Simulation summary

Within r2SCAN-D4//ωB97X-D3(BJ), gaseous Rh(N2) (name: (dinitrogen)rhodium) (remark: not checked against measurements) is found to have a vertical ionization energy of 7.54 eV, an adiabatic ionization energy of 7.57 eV, a vertical electron affinity of 0.95 eV, an adiabatic electron affinity of 1.22 eV and an anion vertical detachment energy of 1.21 eV. Within RPBE, Rh(Ti) Σ11 (113)/[1-10] symmetric tilt grain boundary, fcc Rh host with Ti at the boundary (solute coverage of one atom per 0.84 nm²) (remark: only its sign in r2SCAN was checked against measurements) is found to have a Rice-Wang change in the work of separation per solute atom (negative if embrittling) (solute left where the cleavage finds it) of 0.09 eV. Within PBE0-D3(BJ)//ωB97X-D3(BJ), the gas-phase dissociative electron attachment e⁻ + In(dmae) → In + dmae⁻ (dmae: 2-dimethylaminoethoxo) (remark: not checked against measurements) is found to have a thermochemical threshold energy at 0 K of 2.02 eV. Pt3Bi2Se2 [I213, cubic] (geometry optimized at the r²SCAN level) was studied in HSE06, where its product ρλ of resistivity and mean free path (constant mean free path) equals 32.6 ×10⁻¹⁶ Ω m².